Calculated properties

| Formula | Space group | Case | Method | Remark | Result |
|---|---|---|---|---|---|
| hexagonal BaTiO<sub>3</sub> | - | under uniaxial strain of -2% in the [1-100] direction | DFT (PBE) | - | energy relative to the unstrained structure 3.743 meV/atom; tension-positive uniaxial stress -4.476 GPa |
| Mn1 Nb1 O4 | Cmmm, #65 | - | MACE-MPA-0 (machine-learned potential) | not the ground state | incompressibility 157 GPa |